InGaAs2, struck As lattice atom, CuAu-ordered zinc blende structure, bonded to 2 Ga and 2 In, 144-atom cell at 0 K, kicked about 3° off [-1-1-1], 2° from pointing at a bonded neighbour, on a line that passes 0.1 Å from the In atom 2.6 Å ahead by r2SCAN molecular dynamics (remark: not checked against measurements) => threshold displacement energy (for any lasting damage) 11.4 eV, threshold displacement energy (for a Frenkel pair, not necessarily of the struck atom) 11.4 eV